Calculated properties

According to PBEsol+DMFT, ThCr2Si2-type LaCo2P2 (I4/mmm) (at 2 GPa) has a largest persistent d-electron local moment in the paramagnet of 0.343 μ_B, a largest equal-time local magnetic moment of any d shell of 1.406 μ_B and a quasiparticle mass enhancement of 1.581.
At the PBEsol+DMFT level, Cr2PdNi3P3 (Amm2) shows a largest persistent d-electron local moment in the paramagnet of 2.151 μ_B and a largest equal-time local magnetic moment of any d shell of 2.807 μ_B.